* ordered SrZn0.5Cd1.5AlSi (No. 5): r2SCAN meta-GGA mean distance from the Al site to its 5 nearest neighbours 2.676 Å